DFT results

hexagonal V₃Mn₃BeSi₂ (P6̄2m) was studied in r2SCAN meta-GGA, where its rigidity modulus equals 101 GPa and its modulus of elasticity equals 237 GPa.
Within DFT (PBE), cubic NbRe (Pm3̄m) is found to have a rigidity modulus of 132.1 GPa and a modulus of elasticity of 340 GPa.